| Compound | Symmetry | System | Theory | Remark | Result |
|---|---|---|---|---|---|
| cubic Nb3Sb2Te5 | #217 | - | r²SCAN | - | electronic dielectric constant 21.6; lattice contribution to the static dielectric constant 2.58; index of refraction 4.65; linear birefringence 0.000; sub-bandgap reflectance 0.417; optical polarizability 50.4 Å³ per formula unit |
| anti-CdCl2-type Cs2O | - | mobile holes (h⁺) | HSE06 + spin-orbit coupling | - | 600 K Seebeck coefficient when doped to 1e+18 carriers per cubic centimeter 808 μV K⁻¹; 600 K Seebeck coefficient when doped to 1e+19 carriers per cubic centimeter 609 μV K⁻¹; 600 K Seebeck coefficient when doped to 1e+20 carriers per cubic centimeter 412 μV K⁻¹; 600 K Seebeck coefficient when doped to 1e+21 carriers per cubic centimeter 222 μV K⁻¹ |
| rhombohedral LiAuF6 | #148 | - | r²SCAN | - | frequency of the most intense IR-active phonon 620 cm-1; absolute infrared intensity of the most intense band 497 km/mol; total infrared intensity 1766 km/mol; largest ωLO among the polar modes 669 cm-1 |
| triclinic ordered Ge0.1875Si0.8125 | #1 | - | r²SCAN | - | powder SHG coefficient 0.50 pm/V; largest nonlinear optical coefficient d with fundamental and second harmonic polarised in the same direction 1.04 pm/V; Miller's ratio 0.000 pm/V |
| HfZr2Pd4Sb4 | I-42m | electrons | HSE06 + spin-orbit coupling | - | 900 K Seebeck coefficient when doped to 1e+18 carriers per cubic centimeter -348 μV K⁻¹; 900 K Seebeck coefficient when doped to 1e+19 carriers per cubic centimeter -437 μV K⁻¹; 900 K Seebeck coefficient when doped to 1e+20 carriers per cubic centimeter -270 μV K⁻¹; 900 K Seebeck coefficient when doped to 1e+21 carriers per cubic centimeter -126 μV K⁻¹ |
| orthorhombic Ba3Al2N4 | #52 | temperature: 300 K | r²SCAN | - | lattice thermal conductivity 3.0 W/(m K); kL (no isotope scattering) 3.0 W/(m K); phonon thermal conductivity for a grain size of 100 nm 2.6 W/(m K); phonon thermal diffusivity Dph 1.6 mm²/s; isochoric heat capacity Cv 1.87 MJ/(m³ K); anharmonic phonon line width in % of frequency (heat-capacity-weighted average) 2.0 |
| monoclinic SbOSe | #5 | temperature: 600 K | r2SCAN+rVV10 | - | κ-weighted median phonon group velocity for transport along the most conductive direction 1.4 km/s; median relaxation time τ of the heat carriers in the direction of maximum thermal conductivity 2.7 ps |
| hexagonal SrTiSi3O9 | #188 | - | r²SCAN | - | stiffness matrix element C11 192 GPa; stiffness matrix element C12 67.2 GPa; stiffness matrix element C13 88.8 GPa; stiffness matrix element C33 242 GPa; stiffness matrix element C44 58.0 GPa |
| orthorhombic BaPdS2 | #63 | - | r2SCAN+rVV10 | without LO-TO splitting | highest-frequency Γ mode without LO–TO splitting 341 cm-1 |
| tetragonal In2GeS | #122 | mobile holes (h⁺) | r2SCAN + spin-orbit coupling | The undoped crystal's own electrons and holes change the coefficient by 10 μV/K or more up to 10¹⁹ per cm³ at 600 K and up to 10²⁰ at 900 K, and the second set's often at heavier doping and lower temperature too. Those values, of which some even have their sign reversed, hang on the gap, and on giving electrons and holes the same relaxation time. r2SCAN usually makes a gap too narrow. HSE06 gives these bands a gap of 0.70 eV | 300 K Seebeck coefficient when doped to 1e+18 carriers per cubic centimeter 625 μV K⁻¹; 300 K Seebeck coefficient when doped to 1e+19 carriers per cubic centimeter 429 μV K⁻¹; 300 K Seebeck coefficient when doped to 1e+20 carriers per cubic centimeter 248 μV K⁻¹; 300 K Seebeck coefficient when doped to 1e+21 carriers per cubic centimeter 100 μV K⁻¹ |
| Cd2Sn2SbP3 | C2 | holes | r2SCAN + spin-orbit coupling | The undoped crystal's own electrons and holes change the coefficient by 10 μV/K or more up to 10¹⁸ per cm³ at 600 K and up to 10¹⁹ at 900 K, and the second set's often at heavier doping and lower temperature too. Those values, of which some even have their sign reversed, hang on the gap, and on giving electrons and holes the same relaxation time. r2SCAN usually makes a gap too narrow. HSE06 gives these bands a gap of 0.79 eV | max. power factor/τ (Seebeck magnitude ≥ 100 μV/K, T = 300 K) 7.5 ×10¹⁰ W/(m K² s); max. power factor/τ (Seebeck magnitude ≥ 100 μV/K, T = 600 K) 33 ×10¹⁰ W/(m K² s) |
| BaGeO3 | P-62m | - | r²SCAN | - | ε(0) 9 |
| La2MoO6 | I41/acd | at 300 K | r²SCAN | - | median phonon MFP for thermal transport 11 nm; median phonon group velocity (heat-carrying modes) 2.6 km/s; τ_median of heat-conducting phonons 5.1 ps |
| hexagonal ScRh6P4 | #174 | - | r²SCAN | - | Δa/a (%) per 1% ΔV/V 0.24; % change in c per 1% change in cell volume 0.51 |
| orthorhombic K2NiAs2 | #63 | - | r2SCAN+rVV10 | without LO-TO splitting | highest-frequency Γ mode without LO–TO splitting 334 cm-1 |
| Mg2TeS | I-42d | - | r²SCAN | - | hole effective mass in the Fröhlich model 3.1 m_0; me* (Fröhlich model) 0.23 m_0 |
| orthorhombic KVO(PO4) | #19 | - | r2SCAN+U and HSE06 | - | largest ωLO among the polar modes 1172 cm-1 |
| hexagonal LaTeF | #187 | - | r²SCAN | signs depend on the cell's orientation | SHG tensor component d22 57.1 pm/V |
| CuTaO3 | Pnma | electrons | r2SCAN + spin-orbit coupling | The undoped crystal's own electrons and holes change the coefficient by 10 μV/K or more up to 10¹⁹ per cm³ at 900 K, and the second set's often at heavier doping and lower temperature too. Those values hang on the gap, and on giving electrons and holes the same relaxation time. r2SCAN usually makes a gap too narrow. HSE06 gives these bands a gap of 2.03 eV | 600 K Seebeck coefficient when doped to 1e+18 carriers per cubic centimeter -702 μV K⁻¹; 600 K Seebeck coefficient when doped to 1e+19 carriers per cubic centimeter -509 μV K⁻¹; 600 K Seebeck coefficient when doped to 1e+20 carriers per cubic centimeter -317 μV K⁻¹; 600 K Seebeck coefficient when doped to 1e+21 carriers per cubic centimeter -140 μV K⁻¹ |
| Sr2MgP2 | Cmc21 | electrons | r2SCAN + spin-orbit coupling | - | 900 K Seebeck coefficient when doped to 1e+18 carriers per cubic centimeter -577 μV K⁻¹; 900 K Seebeck coefficient when doped to 1e+19 carriers per cubic centimeter -381 μV K⁻¹; 900 K Seebeck coefficient when doped to 1e+20 carriers per cubic centimeter -204 μV K⁻¹; 900 K Seebeck coefficient when doped to 1e+21 carriers per cubic centimeter -96 μV K⁻¹ |
| tetragonal SrMg14NiO16 | #123 | - | r2SCAN+U | - | ω_max 813 cm-1; highest zone-centre LO frequency 759 cm-1; arithmetic mean of the phonon frequencies 365 cm-1; Debye temp. (from avg. phonon frequency) 699 K; width of the largest phonon bandgap 0 cm-1; ZPE 67.8 meV/atom |
| monoclinic InSb2S4Cl | #12 | - | r2SCAN + spin-orbit coupling | - | 900 K thermoelectric power (TEP) without doping -596 μV K⁻¹ |
| trigonal ordered Ba0.5Sr0.5AgP | #164 | - | r2SCAN+rVV10 and r2SCAN | - | Fröhlich coupling constant α for holes 0.500; binding energy of the hole polaron 13 meV; polaron effective mass mp* (holes) 0.21 m_0; mean LO phonon frequency ωLO 26 meV |
| rhombohedral ordered ZnSe0.25S0.75 | #160 | temperature: 600 K | r²SCAN | - | third- to second-order force ratio F3/F2 in percent at classical thermal displacements 30; percent of heat-carrying phonon scattering due to four-phonon processes 24; wave-like tunneling share of κL in percent 3 |